DFT results

* hexagonal Au$_3$Ag$_2$In$_3$ (P6$_3$/mcm), Zn-on-Ag substitution (ZnAg), 1 in 8: GGA-PBEsol substitution energy 0.0 eV
* wolframite-type indium vanadate, Bi-on-In substitution (Bi$_\text{In}$), 1 in 4: GGA-PBEsol substitution energy 0.9 eV